Simulation summary

Task: estimate the TASK result for orthorhombic YCoGe<sub>2</sub> (yttrium cobalt germanide) (Cmcm) (remark: not checked against measurements).
Answer: resistivity–mean free path product for transport along a, constant-λ approximation 11.6 ×10⁻¹⁶ Ω m², product of bulk resistivity and electron mean free path for current along b, with constant mean free path 36.8 ×10⁻¹⁶ Ω m², ρλ along the c axis at constant λ 9.24 ×10⁻¹⁶ Ω m² and ρλ averaged over directions at constant λ 13.5 ×10⁻¹⁶ Ω m²